Relaxed structures from a DFT study of the reaction SiH3CH3* → SiH2CH3* + H* on Si-terminated MnP-type RhSi(011) (axes b < a < c) precovered with 4.4 PF3 per nm²

They can include metastable forms and reference structures, such as a clean host or a free molecule. Learned potentials proposed many of the starting structures, and made any amorphous part.

A slab (F21P7Rh48Si48), relaxed in rev-vdW-DF2 with the first 48 atoms held:
124
Lattice="13.2151 0 0 -5.5688 11.9845 0 0 0 25" pbc="T T F"
Si 12.645 1.027 6
Si 5.431 1.414 6
Si 7.949 4.023 6
Si 0.735 4.41 6
Si 3.253 7.019 6
Si 9.255 7.406 6
Si -1.443 10.016 6
Si 4.559 10.403 6
Rh 10.353 0.718 6.726
Rh 1.421 2.201 6.726
Rh 5.657 3.714 6.726
Rh 9.94 5.197 6.726
Rh 0.961 6.71 6.726
Rh 5.244 8.194 6.726
Rh -3.735 9.707 6.726
Rh 0.548 11.19 6.726
Rh 3.475 0.243 6.992
Rh 7.711 1.756 6.992
Rh -1.221 3.239 6.992
Rh 3.015 4.752 6.992
Rh 7.298 6.235 6.992
Rh -1.681 7.748 6.992
Rh 2.602 9.231 6.992
Rh 6.838 10.744 6.992
Si 3.701 2.543 7.718
Si 9.702 2.93 7.718
Si -0.995 5.539 7.718
Si 5.006 5.926 7.718
Si 7.524 8.535 7.718
Si 0.31 8.922 7.718
Si 2.828 11.531 7.718
Si -4.386 11.918 7.718
Si 0.161 2.173 8.795
Si 6.162 2.559 8.795
Si 8.68 5.169 8.795
Si 1.466 5.556 8.795
Si 3.984 8.165 8.795
Si -3.23 8.552 8.795
Si -0.712 11.161 8.795
Si 5.289 11.548 8.795
Rh 6.848 0.35 9.521
Rh 11.084 1.863 9.521
Rh 2.152 3.346 9.521
Rh 6.388 4.859 9.521
Rh -2.544 6.343 9.521
Rh 1.692 7.856 9.521
Rh 5.975 9.339 9.521
Rh -3.004 10.852 9.521
Rh 4.216 1.403 9.742
Rh 8.453 2.912 9.727
Rh -0.485 4.399 9.723
Rh 3.76 5.91 9.724
Rh 8.04 7.396 9.734
Rh -0.948 8.91 9.733
Rh 3.339 10.39 9.726
Rh 7.581 11.898 9.73
Si 9.153 0.678 10.505
Si 1.897 1.091 10.517
Si 4.472 3.677 10.491
Si 10.405 4.105 10.52
Si -0.269 6.7 10.461
Si 5.717 7.093 10.524
Si 8.29 9.67 10.522
Si 1.013 10.092 10.525
Si 5.592 0.44 11.632
Si 11.724 0.768 11.61
Si 0.902 3.436 11.599
Si 7.045 3.772 11.62
Si 9.433 6.453 11.642
Si 2.357 6.778 11.608
Si 4.713 9.447 11.617
Si -2.376 9.781 11.65
Rh 7.731 1.567 12.215
Rh -1.39 3.171 12.219
Rh 3.039 4.555 12.179
Rh 7.128 6.181 12.23
Rh 2.438 9.175 12.212
Rh 6.847 10.558 12.227
Rh 3.296 0.18 12.255
Rh -1.682 7.585 12.264
Rh 0.332 5.613 12.466
Rh 0.665 1.186 12.823
Rh 5.031 2.584 12.798
Rh 9.208 4.164 12.82
Rh 8.838 8.599 12.821
Rh -0.188 10.142 12.848
Rh 4.168 11.586 12.831
Si 5.265 4.928 12.945
Rh 4.468 7.123 12.877
Si 9.953 1.944 12.959
Si 2.699 2.372 12.984
Si -1.938 5.345 13.017
Si 0.578 7.9 12.98
Si 6.491 8.34 13.003
Si -4.162 10.954 13.037
Si 1.843 11.337 13.014
P 0.082 1.66 14.914
P 5.166 2.169 14.979
P 8.795 4.099 15.013
P 3.706 6.856 14.967
P 8.958 8.193 15.007
P -0.584 10.056 15.039
P 4.488 11.079 14.971
F 0.518 3.084 15.447
F 11.819 1.683 15.495
F 3.394 5.391 15.491
F 2.362 7.507 15.501
F 6.063 1.044 15.634
F 3.79 9.819 15.62
F 5.929 10.839 15.585
F 8.296 2.764 15.702
F 7.81 5.093 15.744
F 9.856 7.077 15.673
F -1.078 8.715 15.723
F 3.827 1.856 15.774
F 7.62 7.889 15.804
F -1.559 11.045 15.788
F 5.623 3.373 15.895
F 10.056 4.317 15.943
F -3.802 9.409 15.91
F 9.549 0.152 16.027
F 0.687 10.265 15.958
F 0.732 0.802 16.073
F 4.658 7.28 16.149
